Simulation summary

PET-OMat-S+D3(BJ) (machine-learned potential) predicts that WSeTe [P6̄m2, No. 187] (+3% biaxial strain in the (0001) plane, other dimensions held) has an energy difference ΔE with respect to the unstrained lattice of 23.90 meV atom⁻¹ and a direction-averaged in-plane stress σip (positive for tension) of 5.364 GPa.

PBE+D4 gives C [Fd-3m] (+1.5% biaxial strain in the (111) plane) an energy difference ΔE with respect to the unstrained lattice of 9.655 meV atom⁻¹ and a direction-averaged in-plane stress σip (positive for tension) of 17.64 GPa.

PET-MAD-S 1.6 (machine-learned potential) predicts that SnTi₂WS₈ [C2/m, No. 12] (-2% uniaxial strain along [001]) has an energy difference ΔE with respect to the unstrained lattice of 2.060 meV atom⁻¹ and a uniaxial tensile stress (negative in compression) of -1.662 GPa.

PBE+D3(BJ) gives Mo₂Se₃Te [Imm2, No. 44] (+1.5% biaxial strain in the (010) plane) an energy difference ΔE with respect to the unstrained lattice of 5.437 meV atom⁻¹ and a direction-averaged in-plane stress σip (positive for tension) of 2.837 GPa.

PET-OMat-S (machine-learned potential) gives spinel magnesium scandium sulfide (+3% biaxial strain in the (001) plane, other dimensions held) an energy difference ΔE with respect to the unstrained lattice of 17.22 meV atom⁻¹ and a direction-averaged in-plane stress σip (positive for tension) of 3.960 GPa.

optB88-vdW gives rhombohedral tungsten(IV) sulfide (-1% biaxial strain in the (10-10) plane) an energy difference ΔE with respect to the unstrained lattice of 1.789 meV atom⁻¹ and a direction-averaged in-plane stress σip (positive for tension) of -1.609 GPa.

r²SCAN predicts that monoclinic barium bismuth oxide [C2/m, No. 12] (-1% uniaxial strain along [010]) has an energy difference ΔE with respect to the unstrained lattice of 0.773 meV atom⁻¹ and a uniaxial tensile stress (negative in compression) of -1.487 GPa.

GGA-PBEsol predicts that Al₃GaO₆ [Cm, No. 8] (+1.5% biaxial strain in the (001) plane, other dimensions held) has an energy difference ΔE with respect to the unstrained lattice of 5.464 meV atom⁻¹ and a direction-averaged in-plane stress σip (positive for tension) of 6.279 GPa.

GGA-PBEsol predicts that rutile SnO2 [P42/mnm] (-2% uniaxial strain along [001]) has an energy difference ΔE with respect to the unstrained lattice of 4.862 meV atom⁻¹ and a uniaxial tensile stress (negative in compression) of -6.289 GPa.

GGA-PBE predicts that InGaAsSb [P3m1, No. 156] (+1.5% biaxial strain in the (0001) plane, other dimensions held) has an energy difference ΔE with respect to the unstrained lattice of 4.508 meV atom⁻¹ and a direction-averaged in-plane stress σip (positive for tension) of 1.551 GPa.

WC gives Al3PAs2 [P3m1] (+0.5% biaxial strain in the (0001) plane) an energy difference ΔE with respect to the unstrained lattice of 0.567 meV atom⁻¹ and a direction-averaged in-plane stress σip (positive for tension) of 0.826 GPa.

GGA-PBE gives LuYLa₂O₆ [Pm, No. 6] (+1.5% uniaxial strain along [100]) an energy difference ΔE with respect to the unstrained lattice of 0.955 meV atom⁻¹ and a uniaxial tensile stress (negative in compression) of 1.523 GPa.

PET-OMAD-S (machine-learned potential) predicts that RbOH [P21/m] (+1.6% biaxial strain in the (001) plane) has an energy difference ΔE with respect to the unstrained lattice of 1.178 meV atom⁻¹ and a direction-averaged in-plane stress σip (positive for tension) of 0.709 GPa.

Stillinger-Weber (force field) gives Cd₃S₂Se [P3m1, No. 156] (+1.5% biaxial strain in the (0001) plane, other dimensions held) an energy difference ΔE with respect to the unstrained lattice of 5.146 meV atom⁻¹ and a direction-averaged in-plane stress σip (positive for tension) of 2.074 GPa.

GGA-PBEsol gives LuCsC₂O₆ [C2/c, No. 15] (+2% uniaxial strain along [100]) an energy difference ΔE with respect to the unstrained lattice of 0.485 meV atom⁻¹ and a uniaxial tensile stress (negative in compression) of 0.691 GPa.

Tersoff (force field) predicts that CSi3 [P-4m2] (+0.75% shear strain between [100] and [001]) (remark: doubtful: it relaxed to a cell whose proportions differ from the given one's by over 8%) has an energy difference ΔE with respect to the unstrained lattice of 0.278 meV atom⁻¹ and a σ_shear of 0.833 GPa.